First-principles data

Mo<sub>2</sub>PtS<sub>3</sub>Se<sub>3</sub> (space group P3m1) by hybrid DFT (HSE06) => density of states within about 0.2 eV of the Fermi level 0.147 states/eV per atom
ordered In<sub>0.5</sub>Al<sub>0.5</sub>Sb (space group P-4m2), ε<sub>biax</sub> = +1% in the (001) plane by DFT (r2SCAN) => lattice constant a 4.544 Å, lattice constant c 6.303 Å, density 4.917 g/cm³, mean distance to the nearest neighbour 2.736 Å, shortest distance from Al to its first shell of neighbours 2.706 Å, longest distance from Al to its first shell of neighbours 2.706 Å
Ba2AuO2Cl (space group R-3m) by DFT (r2SCAN) => volume 26.0 Å³ per atom
AgLa<sub>2</sub>P<sub>2</sub>O (space group C2/m) by DFT (PBEsol) (remark: without LO-TO splitting) => highest zone-center phonon frequency 442 cm⁻¹
Al<sub>2</sub>GeTe (space group I-42d) by TASK => computed smallest direct gap 1.915 eV
Cd2Ge2PAs3 (space group C2) by hybrid DFT (HSE06) => volume 24.6 Å³ per atom
Be<sub>4</sub>NaAs<sub>3</sub> (space group R-3m) by r2SCANh => computed band gap 1.37 eV
MnK<sub>2</sub>Cl<sub>4</sub>Br<sub>2</sub> (space group I4/mmm) by BLYP => volume 28.9 Å³ per atom
Al5BN6 (space group P31m), +3% uniaxial strain along [0001] by hybrid DFT (HSE06) => computed smallest direct gap 5.865 eV
carbon dioxide (space group C2), ε<sub>biax</sub> = -1% in the (001) plane by DFT (r2SCAN) => computed band gap 8.62 eV
LaLiS<sub>2</sub> (space group P-3m1) by WC => formation energy -1.83 eV per atom
C40 tungsten disilicide by SevenNet-0 (machine-learned potential) => lowest optical phonon at the zone centre (negative if imaginary) 72.28 cm⁻¹